DFT results

compound  symmetry  method  400–700 nm absorption cross section per volume of a sphere in water in the small-particle limit [μm²/μm³]  700–1350 nm absorption cross section per volume of a sphere in water in the small-particle limit [μm²/μm³]
V2SiC  P63/mmc  r²SCAN  13  3.6
LaSbOTe2  P4/nmm  r2SCAN+rVV10  25  4.2
PdCu2Au  I4/mmm  r²SCAN  21  4.8
Rh2Se3  R-3c  r²SCAN  10  3.0
ScPd2AuZn2  P-3m1  r²SCAN  24  4.5
Mg2Ni2Al  Immm  r²SCAN  19  6.3
Sc2MgSi2  P4/mbm  r²SCAN  14  5.2
Y4IrPd2  R-3m  r²SCAN  24  6.9
WMnPd6  P4/mmm  r²SCAN  8.8  2.5
La2Ir5B4  Fmmm  r²SCAN  12  3.6
YIr3Al2  P6/mmm  r²SCAN  18  4.8
ZrSnGe  Cmcm  r²SCAN  9.7  4.1
CaPtAs  P-6m2  r²SCAN  25  6.3
CaAg2SiTe4  I222  r2SCAN+rVV10  5.1  0.57
Sr6CaSn3N2  Cmmm  r²SCAN  13  4.2
CuAg2Au8  C2/m  r²SCAN  34  0.91
PbIr2O6  P-31m  r²SCAN  16  20
Sc4SiC2S  P-6m2  r²SCAN  18  4.5
YRhBi  F-43m  r²SCAN  12  12
ScTi2AlN  P4/mmm  r²SCAN  12  5.6
YPt2GaSi  P4/nmm  r²SCAN  24  6.9
Ba2HfTaS6  R-3m  r²SCAN  9.8  4.8
HfZr4N5  I4/m  r²SCAN  71  0.57
ZrCo2Si2  I4/mmm  r²SCAN  16  6.6